DFT results

| Crystal | Symmetry | System | Functional | Remark | Result |
|---|---|---|---|---|---|
| tetragonal SnBe2SiP4 | I-4 | - | PET-OMat-S (machine-learned potential) | - | compression modulus 81 GPa |
| MgBeSi2As4 | I-4 | - | SevenNet-l3i5 (machine-learned potential) | without LO-TO splitting | highest Γ-point phonon frequency 437 1/cm |
| tetragonal AlScSi | I4/mmm | - | PET-OMat-S (machine-learned potential) | - | lowest optical phonon frequency at Γ (imaginary shown as negative) 139.6 1/cm |
| WC-type HfS | P-6m2 | - | rev-vdW-DF2 | - | N(E) within ~0.4 eV of EF 0.106 states/eV per atom |
| SnTiS2Se2 | P3m1 | at 8 GPa | HSE06 | - | computed bandgap energy 0.2 eV |
| tetragonal Zn3HfTi2 | P4/mmm | - | AM05 | doubtful: it includes the strain energy of another functional's geometry | E_f -0.2 eV atom⁻¹ |
| MgNi2In | P4/mmm | - | PET-OMat-S (machine-learned potential) | - | mean atomic volume 15 Å³/atom |
| orthorhombic InSc2YN4 | Pmmm | +1.5% biaxial strain in the (010) plane | PET-OMat-S (machine-learned potential) | - | mean atomic volume 13 Å³/atom |